Calculated properties

GGA-PBEsol predicts that orthorhombic CV2 (at 10 GPa) has a density of states N(E) averaged over approximately E_F ± 0.4 eV of 0.631 states/eV per atom.

GGA-PBEsol gives Mn2Co4AlSn (R-3m) an elastic stiffness coefficient c13 of 111.4 GPa, an elastic stiffness coefficient c33 of 379.3 GPa, an elastic stiffness coefficient c44 of 87.32 GPa, a largest atomic spin magnetic moment of 2.832 Bohr magnetons, a ν_VRH of 0.292 and a longitudinal sound velocity v_l (polycrystalline) of 6.263 km s⁻¹.

GW (G0W0@HSE06) gives NaHg2GaSe3S (Cm) (on the lattice of AgHg2GaSe3S) a calculated minimum direct band gap of 1.622 eV.

HSE06 predicts that Zr3MnAl3Si2 (P-62m) has a cell volume per atom of 17 Å3/atom.